2H-MoSSe (P6₃mc, No. 186) was studied in LDA (remark: doubtful: it includes the strain energy of another functional's geometry), where its energy relative to the P-6m2 order with 35% unlike pairs equals -5.411 meV/atom.